[SCAN] rhombohedral Zr4C3N [R-3m]: calculated E_g = 0.00 eV
[r²SCAN] CaMg4Nd [F-43m] (remark: not the ground state): average volume per atom = 28.2 Å³ per atom
[GGA-PBE] Nd2Mn2In [P4/mbm]: average volume per atom = 23.8 Å³ per atom
[GGA-PBE] monoclinic Zn2GaAl3O8 [Cm], +1.5% biaxial strain in the (001) plane, other dimensions held: effective mass of electrons = 0.28 m_0
[GGA-PBE] monoclinic Rb4Sb3Br3 [Cm]: DOS within ~0.2 eV of E_F = 0.511 states/eV per atom
[GGA-PBE] orthorhombic TaW2 [Fmmm], +1.2% biaxial strain in the (001) plane: DOS within ~0.2 eV of E_F = 0.473 states/eV per atom, average electron speed at the Fermi level = 7.236 10⁵ m/s, elastic strain energy = 5.845 meV atom⁻¹, mean in-plane stress (negative in compression) = 4.534 GPa
[GGA-PBEsol] trigonal MnRuCo2Si2 [P-3m1] (remark: doubtful: it includes the strain energy of another functional's geometry): ΔH_f = -0.51 eV atom⁻¹
[rev-vdW-DF2] MoWSe2Te2 [P-6m2]: crystallographic density D_x = 8.391 g/cc, average nearest-neighbor distance = 2.643 Å, a-axis lattice constant = 3.418 Å, unit cell dimension c = 13.55 Å, mean distance between the molybdenum site and the 6 closest atoms = 2.566 Å
[GGA-PBEsol] tetragonal Pb2FeNbO6 [P4/mmm]: a-axis lattice constant = 3.954 Å, unit cell dimension c = 7.909 Å, crystallographic density D_x = 8.853 g/cc, average nearest-neighbor distance = 2.105 Å, shortest bond length from Fe to its first coordination sphere = 1.977 Å, distance from Fe to its farthest first-shell neighbor = 1.981 Å [measured: PbNb0.5Fe0.5O3 (alloy, rhombohedral perovskite, R3m): density = 8.47 g/cm³ (ceramic, 298 K, X-ray density, X-ray diffraction)]
[GGA-PBEsol] monoclinic LaTaO4 [P21]: bulk modulus B = 163 GPa
[GGA-PBEsol] rhombohedral PtFe [R-3m], -2% biaxial strain in the (0001) plane (remark: not the ground state): calculated E_g = 0.00 eV [measured: unstrained PtFe (P4/mmm): band gap = 0 eV (metallic, no gap)]
[MACE-MPA-0 (machine-learned potential)] trigonal CaSc2Si2O8 [P-3c1]: average volume per atom = 14.9 Å³ per atom